First-principles data

Task: estimate the r2SCAN meta-GGA result for Li2HfN2 (P-3m1, No. 164).
Answer: lattice contribution to the thermal conductivity at room temperature, maximized over direction (Boltzmann equation, r2SCAN functional) 16.22 W m-1 K-1

Q: What does r2SCAN meta-GGA give for Cs2GeTe4 (Pnma, No. 62)?
A: The lattice contribution to the thermal conductivity at room temperature, maximized over direction (Boltzmann equation, r2SCAN functional) is 0.47 W m-1 K-1.

Q: What does r²SCAN+rVV10 give for LiGaSe2 (Pna21)?
A: The lattice contribution to the thermal conductivity at room temperature, maximized over direction (Boltzmann equation, r2SCAN functional) is 8.22 W m-1 K-1.

Task: estimate the r2SCAN meta-GGA result for TiSnO4 (P-421m, No. 113) (temperature: 300).
Answer: lattice contribution to the thermal conductivity at room temperature, maximized over direction (Boltzmann equation, r2SCAN functional) 7.95 W m-1 K-1, isotope-pure κ_ph at room temperature, averaged over directions (BTE, r2SCAN) 7.79 W m-1 K-1, 4-phonon to total scattering rate ratio for heat-carrying modes (phonon BTE, r2SCAN, 300 K) 12.2 %, Λ at κ_cum/κ_L = 0.5 (r2SCAN phonon BTE, 300 K) 19.1 nm, lattice thermal conductivity along the a axis at room temperature from the Boltzmann transport equation with r2SCAN 7.95 W m-1 K-1 and r2SCAN lattice thermal conductivity κ_L in the b direction at room temperature from the phonon Boltzmann equation 7.95 W m-1 K-1